{"compound": "H-Si(110) surface with each top Si atom singly terminated", "system": "etch step (*Si)(*SiH)SiF2 + HF(g) → (*SiH)SiF3 + *SiH (HF breaking the Si-Si back bond; once the site has reacted with 1 HF), 1.25 nm² cell", "method": "transition-state theory on HSE06-D3(BJ)//r2SCAN+rVV10 with a ωB97M-V cluster correction", "remark": "r2SCAN+rVV10 missed its lab check on barriers; a higher saddle may lie on the way", "log10(r/s⁻¹) for barrier crossing per vacant site from the gas at 1 Torr and 25 °C": -16.9, "log10(r/s⁻¹) for barrier crossing per vacant site from the gas at 1 Torr and 250 °C": -8.5, "log10(r/s⁻¹) for barrier crossing per vacant site from the gas at 1 Torr and 600 °C": -4.0, "base-10 logarithm of the first-order rate constant in s⁻¹ for reaction of the adsorbed reactant at 25 °C": -11.1, "base-10 logarithm of the first-order rate constant in s⁻¹ for reaction of the adsorbed reactant at 250 °C": -1.4}
{"compound": "α-cristobalite SiO2(101) with 4.9 single silanols per nm²", "system": "reaction O-HfCl3* + H2 → O-HfHCl2* + HCl (co-reactant's ligand exchange; following O-H* + HfCl4 → O-HfCl3* + HCl; the grafted Hf is bonded to one O and one OH of the surface), 1.63 nm² cell", "method": "transition-state theory on ωB97M-V//r2SCAN+rVV10", "remark": "r2SCAN+rVV10 missed its lab check on barriers; the products lie above the transition state", "log10(rate/s⁻¹) per free site from the gas at 1 Torr, 100 °C": -20.8, "log10(rate/s⁻¹) per free site from the gas at 1 Torr, 200 °C": -15.7, "log10(rate/s⁻¹) per free site from the gas at 1 Torr, 300 °C": -12.4, "log10(rate/s⁻¹) per free site from the gas at 1 Torr, 400 °C": -10.1}
{"compound": "Si0.5Ge0.5(100)-(2×1) surface, each dimer atom capped by one H", "system": "etch step (*Ge)(*GeH)(*Si)SiH + HF(g) → (*Ge)(*Si)SiHF + *GeH2 (HF breaking the Si-Ge dimer bond), at a site where one Si atom starts bonded to H at 1.49, Si at 2.36, Ge at 2.40, Ge at 2.45 Å, 1.22 nm² cell", "method": "transition-state theory on ωB97M-V//r2SCAN+rVV10", "remark": "r2SCAN+rVV10 missed its lab check on barriers; one random arrangement of the alloy", "log10(rate/s⁻¹) per free site, from the gas at 1 Torr and 25 °C": -19.9, "log10(rate/s⁻¹) per free site, from the gas at 1 Torr and 250 °C": -9.9, "log10(rate/s⁻¹) per free site, from the gas at 1 Torr and 600 °C": -4.5, "log10 of the first-order rate constant in s⁻¹ for reaction of the adsorbed reactant at 25 °C": -14.0, "log10 of the first-order rate constant in s⁻¹ for reaction of the adsorbed reactant at 250 °C": -2.8}
{"compound": "Ge(110)-Cl surface", "system": "reaction H(g) + Cl* → HCl(g) (abstraction by a radical) at a surface Ge atom, 1.36 nm² cell", "method": "transition-state theory on HSE06-D3(BJ)//r2SCAN+rVV10 with a CCSD(T) cluster correction", "remark": "r2SCAN+rVV10 missed its lab check on barriers; includes the strain of a crowded layer", "log10(rate/s⁻¹) per free site from the gas at 1 Torr, 300 °C": 4.6, "log10(rate/s⁻¹) per free site from the gas at 1 Torr, 400 °C": 4.9, "log10(rate/s⁻¹) per free site from the gas at 1 Torr, 500 °C": 5.1}